Computed values

## interstitial N₂ in amorphous In-Zn-O (In:Zn = 1:2)
DD-PBE0 results
remark: a learned potential made the glass; not checked against measurements; a lower hop is often missed; one hop doesn't show how mobile it is
std. dev. among sites neighboring voids of the lowest single-hop Ea for N₂ migration (charge 0): 0.74 eV